DFT results

B4 magnesium selenide, biaxial ε_∥ = -2%, (0001) plane by GGA-PBEsol → strain normal to the (0001) plane 1.991 %
trigonal Ga3Pt2 in P-3m1, #164, biaxial ε_∥ = -0.75%, (0001) plane by GGA-PBEsol → strain normal to the (0001) plane 0.905 %
hcp lutetium, biaxial ε_∥ = +3%, (0001) plane by GGA-PBEsol → strain normal to the (0001) plane -1.346 %
hexagonal close-packed zirconium, biaxial ε_∥ = +2%, (0001) plane by GGA-PBEsol → strain normal to the (0001) plane -1.697 %
trigonal GaScN2 in P3m1, #156, biaxial ε_∥ = +1%, (0001) plane by GGA-PBEsol → strain normal to the (0001) plane -1.306 %
wurtzite indium(III) nitride, biaxial ε_∥ = -1.6%, (0001) plane by GGA-PBEsol → strain normal to the (0001) plane 1.252 %
A-type lanthana, biaxial ε_∥ = -2.4%, (0001) plane by GGA-PBEsol → strain normal to the (0001) plane 3.076 %
2H-SiC in P63mc, +2% biaxial strain in the (0001) plane by GGA-PBEsol → strain normal to the (0001) plane -0.401 %
α-boron, biaxial ε_∥ = -1%, (0001) plane by GGA-PBEsol → strain normal to the (0001) plane 0.159 %
wurtzite SiGe in P63mc, +1.2% biaxial strain in the (0001) plane by r²SCAN → strain normal to the (0001) plane -0.298 %
delta-tungsten carbide, biaxial ε_∥ = +2%, (0001) plane by GGA-PBEsol → strain normal to the (0001) plane -0.716 %
trigonal Zn2CaSb2 in P-3m1, #164, biaxial ε_∥ = +2%, (0001) plane by r²SCAN → strain normal to the (0001) plane -1.361 %
SiSn in P63mc, +1.5% biaxial strain in the (0001) plane by r²SCAN → strain normal to the (0001) plane -0.472 %
trigonal AlBNP in P3m1, #156, biaxial ε_∥ = +1.6%, (0001) plane by GGA-PBEsol → strain normal to the (0001) plane -0.489 %
MgGeN2 in P3m1, -1.5% biaxial strain in the (0001) plane by GGA-PBEsol → strain normal to the (0001) plane 0.714 %
AlB2N2P in P3m1, -3% biaxial strain in the (0001) plane by r²SCAN → strain normal to the (0001) plane 0.927 %
wurtzite aluminum nitride, biaxial ε_∥ = +1.5%, (0001) plane by GGA-PBEsol → strain normal to the (0001) plane -0.935 %
trigonal Zn2STe in P3m1, #156, biaxial ε_∥ = -3%, (0001) plane by GGA-PBEsol → strain normal to the (0001) plane 1.823 %
Al2BP3 in P3m1, -1.6% biaxial strain in the (0001) plane by GGA-PBEsol → strain normal to the (0001) plane 0.736 %
hexagonal AlTi2N in P63/mmc, #194, biaxial ε_∥ = -3%, (0001) plane by GGA-PBEsol → strain normal to the (0001) plane 1.839 %
rhombohedral dibarium nitride in R-3m, #166, biaxial ε_∥ = -2.4%, (0001) plane by r²SCAN → strain normal to the (0001) plane 0.756 %
wurtzite germanium carbide in P63mc, #186, biaxial ε_∥ = +1%, (0001) plane by GGA-PBEsol → strain normal to the (0001) plane -0.230 %
rhombohedral calcium cyanamide in R-3m, #166, biaxial ε_∥ = -0.8%, (0001) plane by r²SCAN → strain normal to the (0001) plane 0.420 %
trigonal AlInP2 in P3m1, #156, biaxial ε_∥ = +0.8%, (0001) plane by GGA-PBEsol → strain normal to the (0001) plane -0.419 %
trigonal Al3Pt2 in P-3m1, #164, biaxial ε_∥ = -3%, (0001) plane by GGA-PBEsol → strain normal to the (0001) plane 2.552 %